Calculated properties

[LDA] NpCo2 (space group Fd-3m), ε_biax = +0.75% in the (001) plane: net magnetization = 0.59 μB per atom
[SOGGA11] CrVMoN3 (space group P3m1) (remark: doubtful): net magnetization = 0.23 μB per atom
[LDA] Ti3VO8 (space group C222), -2.25% biaxial strain in the (100) plane (remark: doubtful: the cells may differ in a second way, such as a distortion that only some of them made, so their differences needn't come from the stated change): net magnetization = 0.08 μB per atom
[r2SCAN] CoTaMo4 (space group Cmmm), on the lattice of TiTaMo4: net magnetization = 0.41 μB per atom
[HSE06] FePdS2 (space group P-6m2), under 4 GPa: net magnetization = 0.72 μB per atom
[LDA (VWN)] UFe2Si2 (space group I4/mmm), biaxially strained by +2.25% in the (001) plane, cell otherwise fixed: net magnetization = 0.05 μB per atom
[HISS] MnFeCo2Pd6 (space group P21/m): net magnetization = 1.40 μB per atom
[PBEsol] CrAl3 (space group I4/mmm): net magnetization = 0.00 μB per atom
[WC] CoPt2Ni3 (space group Pmmm), under 4 GPa: net magnetization = 0.77 μB per atom
[HSE06] TiWAl10 (space group P312), ε_biax = +1.5% in the (0001) plane (remark: doubtful): net magnetization = 0.10 μB per atom
[PBEsol] Mn5ZnGa4 (space group P4/mmm), ε_biax = +2.4% in the (001) plane: net magnetization = 1.22 μB per atom
[PBEsol] MnPd4 (space group P-1): net magnetization = 0.00 μB per atom
[PBEsol] Fe2Pd3Ni3 (space group Pm), ε_biax = +1.5% in the (001) plane: net magnetization = 1.06 μB per atom
[revPBE0] ZnMn2TiO6 (space group R3): net magnetization = 0.20 μB per atom
[PBEsol] Ruddlesden–Popper Sr3V2O7 (space group I4/mmm), +3.6% strain along the [100] axis, no transverse cell relaxation: net magnetization = 0.02 μB per atom
[HSE06] ErZrBi (space group P4/nmm), under 4.5 GPa: net magnetization = 0.77 μB per atom
[HSE06] ZnCuMo2O8 (space group P-1): net magnetization = 0.08 μB per atom
[r2SCAN] VMoFe2As4 (space group Pm): net magnetization = 0.73 μB per atom
[r2SCAN] Mn2Co4AlGe (space group R-3m): net magnetization = 1.14 μB per atom
[OFR2] VCoSi (space group P-62m): net magnetization = 0.31 μB per atom
[LDA] TaTi2O6 (space group P312): net magnetization = 0.06 μB per atom
[rev-vdW-DF2] CoGe2F6 (space group P-1), in the CrGe2F6 lattice: net magnetization = 0.33 μB per atom
[r2SCAN] FeGa5 (space group I4/mcm): net magnetization = 0.27 μB per atom
[HISS] C4H16Cl4FeN2 (space group P21/c), at 0.5 GPa: net magnetization = 0.15 μB per atom
[AM05] MnCoBi3 (space group Cmmm): net magnetization = 0.78 μB per atom
[r²SCAN-L] MnTe (space group P4/nmm) (remark: not the ground state): net magnetization = 1.14 μB per atom
[LDA (VWN)] RbFeI3 (space group P63/mmc), +−+− spin arrangement: net magnetization = 0.00 μB per atom
[TASK] KFeSe2 (space group C2/c), +0.75% biaxial strain in the (001) plane: net magnetization = 0.00 μB per atom
[B3LYP] Zn6MnO8 (space group Fm-3m): net magnetization = 0.20 μB per atom
[PBEsol] MnCN2 (space group P-6m2), in the FeCN2 lattice: net magnetization = 0.00 μB per atom
[LDA] ScTiMn4 (space group F-43m), spins up-up-down-down: net magnetization = 0.00 μB per atom
[optB86b-vdW] Co7Al (space group Fm-3m): net magnetization = 1.18 μB per atom